DFT results

According to rev-vdW-DF2, a 5-layer stack of H-MoTe2 in AbA BcB AbA CaC AbA stacking (sites lettered from the bottom, anions in capitals) (remark: not checked against measurements) has an average electrostatic potential at the atoms of layer 2 relative to those of layer 1 (layers numbered from the bottom) of -43.0 mV, an average electrostatic potential at the atoms of layer 3 relative to those of layer 2 (layers numbered from the bottom) of 54.0 mV, an average electrostatic potential at the atoms of layer 4 relative to those of layer 3 (layers numbered from the bottom) of 55.5 mV and an average electrostatic potential at the atoms of layer 5 relative to those of layer 4 (layers numbered from the bottom) of -62.7 mV.

According to rev-vdW-DF2 with spin-orbit coupling, 6-layer WS2 stacked AbA BcB AbA BcB CaC BcB from bottom to top (sites lettered from the bottom, anions in capitals) (remark: not checked against measurements) has an average electrostatic potential at the atoms of layer 2 relative to those of layer 1 (layers numbered from the bottom) of -50.7 mV, an average electrostatic potential at the atoms of layer 3 relative to those of layer 2 (layers numbered from the bottom) of 59.2 mV, an average electrostatic potential at the atoms of layer 4 relative to those of layer 3 (layers numbered from the bottom) of -60.2 mV, an average electrostatic potential at the atoms of layer 5 relative to those of layer 4 (layers numbered from the bottom) of -59.7 mV and an average electrostatic potential at the atoms of layer 6 relative to those of layer 5 (layers numbered from the bottom) of 50.7 mV.

At the r2SCAN+rVV10 level, 4-layer GaSe with AbbA CaaC AbbA BccB stacking (sites lettered from the bottom, anions in capitals) (remark: not checked against measurements) shows an average electrostatic potential at the atoms of layer 2 relative to those of layer 1 (layers numbered from the bottom) of 25.8 mV, a sheet density of electrons donated by layer 1 to layer 2 above of -0.73 ×10¹² cm⁻², an average electrostatic potential at the atoms of layer 3 relative to those of layer 2 (layers numbered from the bottom) of -18.3 mV, a sheet density of electrons donated by layer 2 to layer 3 above of 0.65 ×10¹² cm⁻², an average electrostatic potential at the atoms of layer 4 relative to those of layer 3 (layers numbered from the bottom) of -24.9 mV and a sheet density of electrons donated by layer 3 to layer 4 above of 0.71 ×10¹² cm⁻².

At the DFT (LDA) level, 6-layer MoS2 in the AbA CaC AbA BcB AbA BcB stacking sequence (sites lettered from the bottom, anions in capitals) (remark: not checked against measurements) shows an average electrostatic potential at the atoms of layer 2 relative to those of layer 1 (layers numbered from the bottom) of 95.0 mV, an average electrostatic potential at the atoms of layer 3 relative to those of layer 2 (layers numbered from the bottom) of -81.5 mV, an average electrostatic potential at the atoms of layer 4 relative to those of layer 3 (layers numbered from the bottom) of -80.6 mV, an average electrostatic potential at the atoms of layer 5 relative to those of layer 4 (layers numbered from the bottom) of 79.0 mV and an average electrostatic potential at the atoms of layer 6 relative to those of layer 5 (layers numbered from the bottom) of -95.0 mV.